Computed values

1. amorphous mixed oxide of indium, gallium and zinc in the atomic proportions 1:3:2, O atom (bonded to 3 Ga; 3.60 Å from the defect) at an O vacancy holding one H (charge -1; as H on metal; the missing O was bonded to 2 Ga and 1 Zn; nearest metals Ga at 1.5 Å, Ga at 1.7 Å, Zn at 2.3 Å, Ga at 3.2 Å and Ga at 3.3 Å): DFT-r2SCAN (remark: such values missed their lab check; a learned potential made the glass; metals trap two of the electrons, and in HSE06 such forms are almost never as stable as charge +1) ¹⁷O QCC (C_Q) 6.28 MHz, η_Q 0.13
2. amorphous In2O3 (a-In2O3), O atom (bonded to 3 In; 2.00 Å from the defect) at interstitial H (charge -1; as a hydroxyl; nearest metals In at 2.6 Å, In at 2.7 Å, In at 2.9 Å, In at 3.2 Å and In at 3.2 Å): DFT-r2SCAN (remark: such values missed their lab check; a learned potential made the glass; metals trap two of the electrons, and in HSE06 such forms are almost never as stable as charge +1; includes a lasting rearrangement of the glass) ¹⁷O QCC (C_Q) 3.96 MHz, η_Q 0.45
3. perovskite-phase BaTiO3 with 1 magnesium substituted for titanium and 1 oxygen vacancy for every 8 formula units, lowest-energy configuration found, relaxed at zero stress, space group Cm, pseudocubic axes a ≤ b ≤ c, single domain, clamped, 0 K: DFT-PBEsol (remark: the same calculation in r2SCAN+rVV10 missed its lab check; the cell is polar, so this may be a frozen ferroelectric's response) average static permittivity ⟨ε_s⟩ 77.8, static κ along the a axis 98.2, total (electronic + ionic) dielectric constant along b 98.2, c-axis static κ 37.0
4. rutile SnO2, N_{i} migration, path: the lowest for long-range travel along one line, charge +1: DFT-HSE06 (remark: a change of spin could lower the barrier; a rival form or path lies close; the supercell may bias an open shell's anisotropy; not checked against measurements) biaxial strain sensitivity of the activation energy for migration, (001) plane, tension positive 3 meV/%, min. dE_m/dε over orientations (uniaxial stress ∥ [100], tensile ε > 0) -12 meV/%, upper limit over orientations of the slope of hopping barrier versus tensile strain, uniaxial loading along [100] 14 meV/%
5. ordered Hf0.5Zr0.5O2 (Pc), pair made of substitutional Y on the Zr site and substitutional N on the O site, polar orthorhombic phase, Hf and Zr in alternate (001) planes, charge +2, on the O site with 2 Hf at 2.04 to 2.13 Å and 1 Zr at 2.17 Å, atom: N with 2 O at 1.47 to 1.48 Å and 2 Hf at 2.11 to 2.27 Å, part of the defect: DFT-r2SCAN net Bader charge on N in the ground state -0.27 e
6. gallium nitride (GaN), pair made of substitutional Mn on the Ga site and substitutional Be on the Ga site, charge +1, spin 1, about Cs symmetry, nucleus: Ga with 4 N at 1.93 to 2.02 Å, 3.2 Å from the atom with the most spin, mean of 2 alike: DFT-HSE06 (remark: the isotropic part lacks core polarization) gallium-69 hyperfine parameter along the principal axis of weakest coupling 25.8 MHz, gallium-69 hyperfine parameter along the principal axis of second-strongest coupling 26.0 MHz, ⁶⁹Ga A-tensor eigenvalue of largest magnitude 30.8 MHz
7. hydroxylated m-ZrO2(-111) at a bridging OH coverage of 4.5 nm⁻², C atom (bonded to H, 2 C and Co; one of 5 alike) of intact adsorbed CoCp(CO)2, coverage 0.75 × 10¹⁴ cm⁻²: r2SCAN ΔSCF on r2SCAN+rVV10 geometries (remark: not checked against measurements) core-level C 1s binding-energy shift (relative to C bonded to H, 2 C and Co in gaseous CoCp(CO)2) -0.49 eV, initial-state part of the C 1s shift (relative to C bonded to H, 2 C and Co in gaseous CoCp(CO)2) 0.48 eV, final-state (screening) part of the C 1s shift (relative to C bonded to H, 2 C and Co in gaseous CoCp(CO)2) -0.97 eV
8. the reaction Al(CH3)3Cl* + NiCl* → Al(CH3)2Cl* + Ni(CH3)Cl* on Al-terminated NiAl(100): rev-vdW-DF2 (remark: this method missed its lab check; a bond is so stretched that an adsorbate may be little more than its pieces; the saddle has no imaginary mode on a rigid slab; close to its periodic image, so may depend on the cell's size) E_a relative to separately adsorbed reactants 0.65 eV